Computed values

Crystal, Case, Functional, Remark, "Molecular adsorption energy, E(surface + molecule) − E(surface) − E(molecule) [eV]"
amorphous Al2O3 with 7.2 OH per nm², "H2 adsorbed on a full inhibitor layer of aniline (bound by aniline + OH* → C6H6N* + H2O; 4.5 per nm²), 1.11 nm² cell", HSE06-D3(BJ)//r2SCAN+rVV10, r2SCAN+rVV10 missed its lab check on layers' densities and losses; one patch of a glass that a learned potential made; the slab has a lower form, -0.07
a-SiO2 slab with 4.1 surface OH per nm², "(ethylcyclopentadienyl)(pyrrolyl)ruthenium adsorbed on a full inhibitor layer of acetic acid (bound by AcOH + OH* → C2H3O2* + H2O; 3.4 per nm²), 1.45 nm² periodic slab model", optB88-vdW//r2SCAN+rVV10, not checked against measurements; one patch of a glass that a learned potential made; the slab has a lower form, -0.97
Mo(110) (clean surface), "H2 adsorbed on a full inhibitor layer of ethanol (bound by EtOH → C2H5O* + ½ H2; 5.9 per nm²), 1.54 nm² periodic slab model", rev-vdW-DF2//r2SCAN+rVV10, r2SCAN+rVV10 missed its lab check on layers' densities and losses; the reference surface relaxed to a lower form, -0.05
Cu(111) (clean surface), "bis(ethylcyclopentadienyl)ruthenium adsorbed on a full inhibitor layer of butylphosphonic acid (bound by BuPO3H2 → PC4H10O3* + ½ H2; 5.4 per nm²), 1.48 nm² periodic slab model", rev-vdW-DF2//r2SCAN+rVV10, not checked against measurements, -0.52
W(110) (clean surface), "butanoic acid adsorbed, 1.13 nm² periodic slab model", optB88-vdW//r2SCAN+rVV10, not checked against measurements; the adsorbed molecule has a nearly broken bond, -1.97
Ru(0001) (clean surface), "butylamine adsorbed, 1.01 nm² periodic slab model", rev-vdW-DF2//r2SCAN+rVV10, this method missed its lab check on desorption, -1.60
β-Si3N4(0001) with Si-H and NH surface densities of 6.0 and 6.0 nm⁻², "RuO4 adsorbed, 1.50 nm² periodic slab model", optB88-vdW//r2SCAN+rVV10, not checked against measurements; an electron probably moves on adsorption, -0.57
bare TiN(100), "tricarbonyl(trimethylenemethane)ruthenium adsorbed on a full inhibitor layer of ethanethiol (bound by EtSH → C2H5S* + ½ H2; 5.0 per nm²), 1.78 nm² cell", optB88-vdW//r2SCAN+rVV10, not checked against measurements; its electronic state is in doubt, -0.53